DFT results

r2SCAN on HSE06 geometries predicts that Oᵢ–B_Si in 4H-carborundum (No. 186) (4H polytype, charge 0, spin 1/2, on the hexagonal site of Si, about C1 symmetry, nucleus: C with 3 Si at 1.82 to 1.86 Å, with the most spin) (remark: in a test radical the isotropic part was over 25% off the all-electron value) has an isotropic ¹³C hyperfine coupling a of 141 MHz and an axial ¹³C hyperfine coupling b (A∥ = a + 2b) of 64.7 MHz.